Computed values

CuMnSe2 (space group P-4m2) by r2SCAN → Cu 3d orbital occupancy per atom 9.6, Cu 3d-band center vs. E_F (occupied states) -2.26 eV, Mn 3d orbital occupancy per atom 5.3, Mn 3d-band center vs. E_F (occupied states) -3.12 eV, Se 4p orbital occupancy per atom 4.9, Se 4p-band center vs. E_F (occupied states) -3.15 eV
AgPt2Mg2Sc5 (space group P4/mbm) by r2SCAN → ΔE_f -0.64 eV/atom
Sn4Zn3ScSr2 (space group P-4m2) by r2SCAN → real part of the dielectric function at 633 nm 0.95, imaginary permittivity ε″ at 633 nm 21
Zn4RhZr (space group F-43m) by r2SCAN → magnetisation μ_0M 0.13 T, degree of spin polarisation at the Fermi energy 100 %
Al2Zn3Ag4 (space group P-1) by r2SCAN → volume per atom 15.7 Å3/atom
Ga6In2Zn (space group P2/m) by r2SCAN → ΔE_f 0.09 eV/atom
VLaSe3 (space group Pnma) by r2SCAN → elastic tensor component C11 116 GPa, elastic tensor component C12 48.1 GPa, elastic tensor component C13 56.1 GPa, elastic tensor component C22 138 GPa, elastic tensor component C23 44.1 GPa, elastic tensor component C33 135 GPa
ScCs3Se3 (space group C2/m) by r²SCAN+rVV10 → minimum Sc–Se interatomic distance 2.52 Å, minimum Cs–Se interatomic distance 3.47 Å
Ir2LaB2 (space group Fddd) by r2SCAN → small-sphere absorption in water over the 400–700 nm range 9.1 μm²/μm³, small-sphere absorption in water over the 700–1350 nm range 9.4 μm²/μm³
ZnScAlS4 (space group Imma) by r2SCAN → compression modulus 86 GPa
LuB4 (lutetium tetraboride) (space group P4/mbm) by r2SCAN → reflection dip wavelength λ_dip 510 nm, minimum reflectance of the dip 28 %
C2H8Li2N8O8 (space group C2/c) by r²SCAN+rVV10 → Pugh's ratio B/G 2.43, longitudinal acoustic velocity 5.36 km/s, transverse sound velocity 2.76 km/s, v_m 3.09 km/s, Debye temperature (Θ_D) 447 K, κ_min 1.4 W/mK
NbTa4Ti (space group P-3m1) by r2SCAN → N(E_F) 1.35 per eV per atom
FeMnWTi (space group F-43m) by r2SCAN → size of the spin moment per manganese atom with spin-orbit interaction included 0.24 μB, size of the spin moment per iron atom with spin-orbit interaction included 1.59 μB
Ba5Al5Sb (space group P-6m2) by r2SCAN → N(E_F) 0.19 per eV per atom
IrRuBa3LiO9 (space group P63mc) by r²SCAN shifted to the HSE06 gap → refractive index for 589 nm light polarised normal to the c axis 2.92, n (E ∥ c, λ = 589 nm) 4.28
Pt6Fe5Ge (space group Immm) by r2SCAN → mean atoms-in-molecules (AIM) basin volume for Fe 10.1 Å^3, mean atoms-in-molecules (AIM) basin volume for Pt 17.7 Å^3, mean atoms-in-molecules (AIM) basin volume for Ge 12.2 Å^3
TiCr2BiO8 (space group Cmmm) by r²SCAN+U → shear modulus G 98.6 GPa, E-modulus 255 GPa, Poisson's ratio 0.29, density 6.22 g/cm³, bulk modulus 205 GPa, A_U 1.8
HgMgCaF6 (space group P42nm) by HSE06 → calculated smallest valence-to-conduction band separation at the same k-point 5.35 eV, calculated E_gap with SO coupling 4.88 eV, calculated minimum vertical band gap in the presence of SOC 5.23 eV
Pd3CoNa4O8 (space group C2/m) by r²SCAN+U shifted to the HSE06 gap → long-wavelength refractive index 2.63, optical dielectric constant 6.93, index of refraction at 589 nm 3.11, long-wavelength refractive-index anisotropy 0.767, birefringence at 589 nm 1.254, direct absorption edge (α = 1 μm⁻¹) 1.71 eV
CoFe2 (space group Cmmm) by r2SCAN → small-sphere absorption in water over the 400–700 nm range 13 μm²/μm³, small-sphere absorption in water over the 700–1350 nm range 5.7 μm²/μm³
LiLuTeS (space group P3m1) by r²SCAN+rVV10 → E_above_hull 54 meV/atom, cohesive energy E_c 4.68 eV/atom, density 5.63 g/cm³, ΔH_f (incl. SOC) -1.722 eV/atom
Pd12Ti3Mg (space group P4/mmm) by r2SCAN (remark: metallic, and in good metals electrons carry most of the heat) → Pugh's ratio B/G 2.33, longitudinal acoustic velocity 5.26 km/s, transverse sound velocity 2.75 km/s, v_m 3.07 km/s, Debye temperature (Θ_D) 372 K, κ_min 0.99 W/mK
PaDy2K2S6 (space group C2/m) by r²SCAN+rVV10 → CBM effective mass 1.30 m₀